Mo(110) (clean surface), Mo atom (in MoO2; bonded to 2 O, and to 4 Mo of the surface) of the adsorbed product of the step MoO2Cl* → MoO2* + Cl* (earlier: MoO2Cl2 dissociates at its bond to Cl), adsorbed at a surface density of 0.89 × 10¹⁴ per cm² / r2SCAN on r2SCAN+rVV10 geometries (remark: the product may have lower forms) / atoms-in-molecules (AIM) charge on Mo in the ground state: 0.76 e / net Bader charge of the core-ionized molybdenum atom, core-hole charge included: 0.44 e / number of electrons gained by the adsorbate on core-hole formation from Bader analysis, which overestimates the charge transfer: 1.22